Calculated properties

| Compound | Symmetry | Functional | K$_{0}$ [GPa] |
|---|---|---|---|
| Hg2SnGeAs2P2 | C2 | PET-MAD-S 1.6 (machine-learned potential) | 63 |
| Zr$_{2}$AgAl | P4/mmm | HSE06 hybrid DFT | 108 |